Within CHGNet 0.3.0 (machine-learned potential), heazlewoodite-type Ni3Se2 (-1% (0001) biaxial strain) is found to have an elastic strain energy of 1.182 meV per atom and a ⟨σ∥⟩ (tension positive) of -1.202 GPa.
VC (P6_3/mmc) (starting from the wurtzite structure) was studied in LDA, where its formation energy per atom equals -0.38 eV per atom. Experiment gives VC (NaCl type, Fm-3m) a formation enthalpy of -102.6 kJ/mol.